1. ordered CaGa1.5Al0.5 (space group Cm), (010) surface, d_slab = 9.0 Å: OFR2 (remark: doubtful: it includes the strain energy of another functional's geometry) E_surf 0.98 J/m2
2. Rh3NiGa2 (space group P4/mmm), (110) surface, d_slab = 4.2 Å: HSE06 (remark: doubtful: it includes the strain energy of another functional's geometry) E_surf 1.72 J/m2
3. IrPdGe2 (space group Pmn21), (100) surface, d_slab = 10.9 Å: PBEsol E_surf 1.73 J/m2
4. KCaBrI2 (space group P21/m), (010) surface, d_slab = 6.9 Å: PET-OMAD-S+D3(BJ) (machine-learned potential) E_surf 0.40 J/m2
5. YbGa (space group Pm-3m), (110) surface, 5.0 Å film: MS-PBEl (remark: doubtful: it includes the strain energy of another functional's geometry) E_surf 0.79 J/m2
6. ZrNb2C2 (space group Immm), (100) surface, d_slab = 4.8 Å: r2SCAN+SOC E_surf 3.24 J/m2
7. MgAc2O4 (space group I4/mmm), (100) surface, d_slab = 3.9 Å: r2SCAN+D4 E_surf 1.07 J/m2
8. Fe (space group P6/mmm), (11-20) surface, 5.7 Å film: SevenNet-l3i5 (machine-learned potential) E_surf 2.14 J/m2; vs measured: Fe (α (bcc), Im-3m): mean surface energy = 2.2 J/m²
9. ordered Ba0.5Ca0.5Te2 (space group P4/nbm), (100) surface, d_slab = 6.9 Å: r2SCAN+D3(BJ)-ATM E_surf 0.49 J/m2
10. TaFePt2 (space group I4/mmm), (100) surface, d_slab = 5.7 Å: HSE06 (remark: doubtful: it includes the strain energy of another functional's geometry) E_surf 2.60 J/m2
11. Rh8Al (space group I4/mmm), (110) surface, d_slab = 22.7 Å: PET-OMAD-S (machine-learned potential) E_surf 2.47 J/m2
12. ZrNbO4 (space group I41md), (110) surface, d_slab = 9.6 Å: r2SCAN E_surf 1.08 J/m2